{"compound": "Lu₂Ir₃Si₅", "space_group": "Ibam, orthorhombic", "system": "r2SCAN structure, axes c < a < b", "method": "LAK", "specific Sharvin conductance, (001) plane [×10¹⁵ S/m²]": 0.292, "specific Sharvin conductance, (100) plane [×10¹⁵ S/m²]": 0.224, "specific Sharvin conductance, (010) plane [×10¹⁵ S/m²]": 0.242, "specific Sharvin conductance, (110) plane [×10¹⁵ S/m²]": 0.245, "specific Sharvin conductance, (101) plane [×10¹⁵ S/m²]": 0.282, "specific Sharvin conductance, (011) plane [×10¹⁵ S/m²]": 0.279}
{"compound": "TaNiP", "space_group": "Pnma", "system": "r2SCAN structure, axes b < a < c", "method": "r²SCAN + SOC", "specific Sharvin conductance, (111) plane [×10¹⁵ S/m²]": 0.119}
{"compound": "SrSn", "space_group": "Cmcm, orthorhombic", "system": "r2SCAN structure, axes c < a < b", "method": "DFT-r2SCAN", "specific Sharvin conductance, (111) plane [×10¹⁵ S/m²]": 0.211}
{"compound": "Nb4CuSi", "space_group": "P4/mcc", "system": "r2SCAN structure", "method": "DFT-HSE06", "specific Sharvin conductance, (001) plane [×10¹⁵ S/m²]": 0.662, "specific Sharvin conductance, (100) plane [×10¹⁵ S/m²]": 0.409, "specific Sharvin conductance, (110) plane [×10¹⁵ S/m²]": 0.423, "specific Sharvin conductance, (101) plane [×10¹⁵ S/m²]": 0.614, "specific Sharvin conductance, (111) plane [×10¹⁵ S/m²]": 0.584}
{"compound": "Ru", "system": "r2SCAN structure", "method": "DFT-PBEsol", "specific Sharvin conductance, (0001) plane [×10¹⁵ S/m²]": 1.67, "specific Sharvin conductance, (101̄0) plane [×10¹⁵ S/m²]": 1.41, "specific Sharvin conductance, (112̄0) plane [×10¹⁵ S/m²]": 1.47, "specific Sharvin conductance, (101̄1) plane [×10¹⁵ S/m²]": 1.62}
{"compound": "Cu", "system": "r2SCAN structure", "method": "DFT-r2SCAN", "specific Sharvin conductance, (001) plane [×10¹⁵ S/m²]": 1.11, "specific Sharvin conductance, (110) plane [×10¹⁵ S/m²]": 1.17, "specific Sharvin conductance, (111) plane [×10¹⁵ S/m²]": 1.12}
{"compound": "Zr₃O", "space_group": "R3̄c, rhombohedral", "system": "r2SCAN structure", "method": "LAK", "specific Sharvin conductance, (0001) plane [×10¹⁵ S/m²]": 0.282, "specific Sharvin conductance, (101̄0) plane [×10¹⁵ S/m²]": 0.156, "specific Sharvin conductance, (112̄0) plane [×10¹⁵ S/m²]": 0.154, "specific Sharvin conductance, (101̄1) plane [×10¹⁵ S/m²]": 0.174}
{"compound": "V₃B₂", "space_group": "P4/mbm, tetragonal", "system": "r2SCAN structure", "method": "LAK", "specific Sharvin conductance, (001) plane [×10¹⁵ S/m²]": 0.681, "specific Sharvin conductance, (100) plane [×10¹⁵ S/m²]": 0.481, "specific Sharvin conductance, (110) plane [×10¹⁵ S/m²]": 0.469, "specific Sharvin conductance, (101) plane [×10¹⁵ S/m²]": 0.620, "specific Sharvin conductance, (111) plane [×10¹⁵ S/m²]": 0.582}
{"compound": "cubic Laves phase Al₂Y", "method": "r²SCAN + SOC", "remark": "not checked against measurements", "specific Sharvin conductance, (001) plane [×10¹⁵ S/m²]": 0.421, "specific Sharvin conductance, (110) plane [×10¹⁵ S/m²]": 0.429, "specific Sharvin conductance, (111) plane [×10¹⁵ S/m²]": 0.423, "ballistic conductance per area, mean over all planes [×10¹⁵ S/m²]": 0.429}
{"compound": "hcp Zn", "space_group": "P6₃/mmc, hexagonal", "method": "TASK", "remark": "not checked against measurements", "specific Sharvin conductance, (0001) plane [×10¹⁵ S/m²]": 0.823, "specific Sharvin conductance, (101̄0) plane [×10¹⁵ S/m²]": 0.692, "specific Sharvin conductance, (112̄0) plane [×10¹⁵ S/m²]": 0.738, "specific Sharvin conductance, (101̄1) plane [×10¹⁵ S/m²]": 0.749, "ballistic conductance per area, mean over all planes [×10¹⁵ S/m²]": 0.777}
{"compound": "Y₄C₅", "space_group": "Pbam, orthorhombic", "system": "r2SCAN structure, axes c < a < b", "method": "DFT-r2SCAN", "specific Sharvin conductance, (001) plane [×10¹⁵ S/m²]": 0.395, "specific Sharvin conductance, (100) plane [×10¹⁵ S/m²]": 0.292, "specific Sharvin conductance, (010) plane [×10¹⁵ S/m²]": 0.311, "specific Sharvin conductance, (110) plane [×10¹⁵ S/m²]": 0.313, "specific Sharvin conductance, (101) plane [×10¹⁵ S/m²]": 0.392, "specific Sharvin conductance, (011) plane [×10¹⁵ S/m²]": 0.398}
{"compound": "Heusler Pd₂ScAl", "space_group": "Fm3̄m, cubic", "method": "DFT-r2SCAN", "remark": "not checked against measurements; the lattice has imaginary phonons at 295 K in one or more functionals", "specific Sharvin conductance, (001) plane [×10¹⁵ S/m²]": 0.681, "specific Sharvin conductance, (110) plane [×10¹⁵ S/m²]": 0.784, "specific Sharvin conductance, (111) plane [×10¹⁵ S/m²]": 0.852, "ballistic conductance per area, mean over all planes [×10¹⁵ S/m²]": 0.779}